Simulation summary

## AlSiTe (space group R-3m)
r2SCAN with spin–orbit coupling results
remark: The undoped crystal's own electrons and holes change the coefficient by 10 μV/K or more up to 10¹⁸ per cm³ at 900 K, and the second set's often at heavier doping and lower temperature too. Those values hang on the gap, and on giving electrons and holes the same relaxation time. r2SCAN usually makes a gap too narrow. HSE06 gives these bands a gap of 1.44 eV
electrical conductivity per relaxation time σ/τ of the undoped material at 600 K: 0.00016 ×10¹⁸ per Ω m s
electrical conductivity per relaxation time σ/τ of the undoped material at 900 K: 0.011 ×10¹⁸ per Ω m s

## Ca3ZnON2 (space group P4/mmm)
HSE06 with spin–orbit coupling results
σ_a/τ (undoped, 900 K): 0.0018 ×10¹⁸ per Ω m s
intrinsic electrical conductivity in the c direction divided by the relaxation time at 900 K: 0.00020 ×10¹⁸ per Ω m s

## Sr3In2P4 (space group Pnnm)
HSE06 with spin–orbit coupling results
σ_a/τ (undoped, 900 K): 0.00083 ×10¹⁸ per Ω m s
intrinsic σ/τ along b at 900 K: 0.00057 ×10¹⁸ per Ω m s
intrinsic electrical conductivity in the c direction divided by the relaxation time at 900 K: 0.0022 ×10¹⁸ per Ω m s

## Ba5Bi2O2 (space group P4/mmm)
HSE06 with spin–orbit coupling results
electrical conductivity per relaxation time σ/τ of the undoped material at 300 K: 0.031 ×10¹⁸ per Ω m s
electrical conductivity per relaxation time σ/τ of the undoped material at 600 K: 0.39 ×10¹⁸ per Ω m s
electrical conductivity per relaxation time σ/τ of the undoped material at 900 K: 1.2 ×10¹⁸ per Ω m s